{"formula": "Be4 Mg2 S3 Se3", "sg": "P3m1", "xc": "LDA", "remark": "doubtful", "conduction-band effective mass [m_e]": 0.25}
{"formula": "Al1 Ga1 In2 S2 Se4", "sg": "P1", "xc": "TASK", "conduction-band effective mass [m_e]": 0.29}
{"formula": "Al2 S2 Te1", "sg": "C2/m", "xc": "r2SCAN+D3(BJ)", "conduction-band effective mass [m_e]": 0.62}
{"formula": "La1 O12 Sc2 Y5", "sg": "P1", "xc": "PBEsol", "conduction-band effective mass [m_e]": 0.59}
{"formula": "N1 O1 V1", "sg": "P2_1/c", "xc": "PBEsol", "conduction-band effective mass [m_e]": 1.18}
{"formula": "Ga2 Mg2 O5", "sg": "R3m", "xc": "LDA", "conduction-band effective mass [m_e]": 0.27}
{"formula": "Y2SiMoO8", "sg": "I-4", "xc": "r2SCAN-L", "conduction-band effective mass [m_e]": 2.84}
{"formula": "ordered Cd0.6Zn0.4Te", "sg": "I-4m2", "xc": "PBEsol", "conduction-band effective mass [m_e]": 0.07}